Calculated properties

According to GGA-PBEsol, HfTiTa2Nb2C6 (P3m1, no. 156) (2/2 superlattice) has a density of states within about 0.4 eV of the Fermi level of 0.301 states/eV per atom.

According to GGA-PBEsol, ZrTiCl2F2 (P-3m1) (2 + 2 superlattice) has a density of states within about 0.4 eV of the Fermi level of 0.759 states/eV per atom, a spin polarisation near the Fermi level of 35.26 % and a largest spin moment on one atom of 1.035 μB.